Simulation summary

SnGa4Se7 (Pc)
functional: HSE06
calculated minimum direct energy gap: 2.62 eV
lab value: band gap = 2.55 eV (monoclinic, single crystal)

KB6 (Pm-3m)
functional: vdW-DF2
length of lattice vector a: 4.234 angstrom
lab value: a = 4.232 Å